Computed values

When VNi2Ge (space group I4/mmm) is calculated with r2SCAN (remark: doubtful: it includes the strain energy of another functional's geometry), the enthalpy of formation is -0.21 eV per atom.
We ran r2SCAN on RhPd2Pt2 (space group C2/m) and found that its DOS within ~0.2 eV of EF is 1.788 states/eV per atom.
When Cu2CdGeSe4 (copper cadmium germanium selenide) (space group P1) is calculated with r2SCAN, the density is 5.627 g/cm³, the mean nearest-neighbour distance is 2.431 Å, the lattice constant a is 6.928 Å, the b-axis lattice constant is 6.945 Å and the lattice constant c is 8.121 Å. Measurements on Cu2CdGeSe4 (α, stannite type, I-42m) find a density of 5.45 g/cm³.
When C10H14FeN4O12 (space group P-1) (at 8 GPa) is calculated with HSE06, the calculated E_gap is 1.42 eV.